Simulation summary

With r²SCAN+rVV10, we obtain for HN(CH3)2 on clean Ni(100) (1.04 intact molecules per nm²) a shortest bond from adsorbate N to surface Ni of 2.02 Å and a largest change in C-N bond length on adsorption of 0.022 Å.